Mn5O8 (C2/m) / r²SCAN+U / net magnetic moment 0.69 μB per atom
Y<sub>2</sub>Zr<sub>4</sub>CN<sub>2</sub> (P-3m1, No. 164) / rev-vdW-DF2 / net magnetic moment 0.00 μB per atom
CoO<sub>2</sub> (I-42d, No. 122) / r²SCAN+U+rVV10 / net magnetic moment 0.00 μB per atom
FeCo<sub>5</sub>Ge<sub>6</sub> (Cmmm, No. 65) / r2SCAN / net magnetic moment 0.29 μB per atom
EuV2As2 (I4/mmm) / PBE / net magnetic moment 1.35 μB per atom
AcBC2N2 (P21/m) / PBEsol / net magnetic moment 0.00 μB per atom
NaSrGdCl6 (P3) / r²SCAN+rVV10 (remark: the magnetic order is undecided) / net magnetic moment 0.78 μB per atom
EuTaCrB6 (Imm2) / r2SCAN (remark: the magnetic order is undecided) / net magnetic moment 0.00 μB per atom
MnOs3 (P-6m2) / r2SCAN / net magnetic moment 0.00 μB per atom
Ba4FeO5 (Pmmm) / r²SCAN+U / net magnetic moment 0.00 μB per atom
γ-GaSe / rev-vdW-DF2 / net magnetic moment 0.00 μB per atom
Ti<sub>2</sub>Sb (I4/mmm, No. 139) / r2SCAN / net magnetic moment 0.00 μB per atom
TlLa<sub>2</sub>MnS<sub>5</sub> (I4/mcm, No. 140) / r2SCAN / net magnetic moment 0.44 μB per atom
Lu<sub>2</sub>CdS<sub>4</sub> (Fd-3m, No. 227) / PBE / net magnetic moment 0.00 μB per atom
Th<sub>3</sub>NbSn<sub>3</sub>Sb<sub>2</sub> (P6<sub>3</sub>/mcm, No. 193) / r2SCAN / net magnetic moment 0.00 μB per atom
Sr<sub>2</sub>MnIF<sub>5</sub> (Immm, No. 71) / HSE06 / net magnetic moment 0.00 μB per atom